Computed values

Formula	Space group	Functional	Result
calcium nickel silicide Ca3NiSi3	C2/m, #12	r2SCAN	Fermi-level DOS projected onto Ca 3d orbitals (per eV per Ca atom) 0.28; Fermi-level DOS projected onto Ni 3d orbitals (per eV per Ni atom) 0.62; Fermi-level DOS projected onto Si 3p orbitals (per eV per Si atom) 0.36
Y-Ni-Al compound Y10NiAl3	P63/mmc, #194	r2SCAN	Fermi-level DOS projected onto Y 4d orbitals (per eV per Y atom) 0.77; Fermi-level DOS projected onto Ni 3d orbitals (per eV per Ni atom) 0.25; Fermi-level DOS projected onto Al 3p orbitals (per eV per Al atom) 0.31
Zr4Ti2In3N3	C2/c	r2SCAN	Fermi-level DOS projected onto Zr 4d orbitals (per eV per Zr atom) 0.61; Fermi-level DOS projected onto Ti 3d orbitals (per eV per Ti atom) 0.98; Fermi-level DOS projected onto In 5s orbitals (per eV per In atom) 0.012; Fermi-level DOS projected onto In 5p orbitals (per eV per In atom) 0.16; Fermi-level DOS projected onto N 2p orbitals (per eV per N atom) 0.047
La-Y-In compound LaYIn2	P4/mmm, #123	r2SCAN	Fermi-level DOS projected onto La 5d orbitals (per eV per La atom) 0.71; Fermi-level DOS projected onto La 4f orbitals (per eV per La atom) 0.072; Fermi-level DOS projected onto Y 4d orbitals (per eV per Y atom) 0.60; Fermi-level DOS projected onto In 5s orbitals (per eV per In atom) 0.053; Fermi-level DOS projected onto In 5p orbitals (per eV per In atom) 0.23
iridium aluminum boride Ir2AlB2	I4/mmm, #139	r2SCAN	Fermi-level DOS projected onto Ir 5d orbitals (per eV per Ir atom) 0.66; Fermi-level DOS projected onto Al 3p orbitals (per eV per Al atom) 0.24; Fermi-level DOS projected onto B 2p orbitals (per eV per B atom) 0.13
Zr-Ta-Zn compound Zr2TaZn	Pmmm, #47	r2SCAN	Fermi-level DOS projected onto Zr 4d orbitals (per eV per Zr atom) 0.85; Fermi-level DOS projected onto Ta 5d orbitals (per eV per Ta atom) 0.89; Fermi-level DOS projected onto Zn 3d orbitals (per eV per Zn atom) 0.014
La-Ni-Cu-Sn compound LaNiCuSn2	P4/nmm, #129	r2SCAN	Fermi-level DOS projected onto La 5d orbitals (per eV per La atom) 0.65; Fermi-level DOS projected onto La 4f orbitals (per eV per La atom) 0.084; Fermi-level DOS projected onto Ni 3d orbitals (per eV per Ni atom) 0.69; Fermi-level DOS projected onto Cu 3d orbitals (per eV per Cu atom) 0.090; Fermi-level DOS projected onto Sn 5s orbitals (per eV per Sn atom) 0.047; Fermi-level DOS projected onto Sn 5p orbitals (per eV per Sn atom) 0.32
PdAu3In3Sn3	P3m1	r2SCAN	Fermi-level DOS projected onto Pd 4d orbitals (per eV per Pd atom) 0.19; Fermi-level DOS projected onto Au 5d orbitals (per eV per Au atom) 0.098; Fermi-level DOS projected onto In 5s orbitals (per eV per In atom) 0.12; Fermi-level DOS projected onto In 5p orbitals (per eV per In atom) 0.28; Fermi-level DOS projected onto Sn 5s orbitals (per eV per Sn atom) 0.11; Fermi-level DOS projected onto Sn 5p orbitals (per eV per Sn atom) 0.36
manganese titanium sulfide MnTi2S4	R3m, #160	r2SCAN	Fermi-level DOS projected onto Mn 3d orbitals (per eV per Mn atom) 0.060; Fermi-level DOS projected onto Ti 3d orbitals (per eV per Ti atom) 0.80; Fermi-level DOS projected onto S 3p orbitals (per eV per S atom) 0.038
La2IrPt4Ga3	P-4m2	r2SCAN	Fermi-level DOS projected onto La 5d orbitals (per eV per La atom) 0.71; Fermi-level DOS projected onto La 4f orbitals (per eV per La atom) 0.10; Fermi-level DOS projected onto Ir 5d orbitals (per eV per Ir atom) 1.80; Fermi-level DOS projected onto Pt 5d orbitals (per eV per Pt atom) 0.37; Fermi-level DOS projected onto Ga 4s orbitals (per eV per Ga atom) 0.13; Fermi-level DOS projected onto Ga 4p orbitals (per eV per Ga atom) 0.39
strontium rhodium arsenide SrRh4As3	P4/mmm, #123	r2SCAN	Fermi-level DOS projected onto Sr 4d orbitals (per eV per Sr atom) 0.22; Fermi-level DOS projected onto Rh 4d orbitals (per eV per Rh atom) 0.37; Fermi-level DOS projected onto As 4s orbitals (per eV per As atom) 0.046; Fermi-level DOS projected onto As 4p orbitals (per eV per As atom) 0.26
barium magnesium niobium oxide Ba2MgNbO6	Fm-3m, #225	r2SCAN	Fermi-level DOS projected onto Ba 5d orbitals (per eV per Ba atom) 0.039; Fermi-level DOS projected onto Nb 4d orbitals (per eV per Nb atom) 0.017; Fermi-level DOS projected onto O 2p orbitals (per eV per O atom) 0.73